First-principles data

## NaClF (space group No. 139), -1.6% biaxial strain in the (110) plane
PET-MAD-S 1.6 (machine-learned potential) results
volume: 16.7 Å³ per atom